First-principles data

As measured, HfO2 (phase not stated) has an electron affinity of 2.7 eV.
Task: estimate the r2SCAN result for the (100) surface of HfO2 [P42/nmc] (7.2 Å film).
Answer: E$_{vac}$ − E$_{CBM}$ 1.94 eV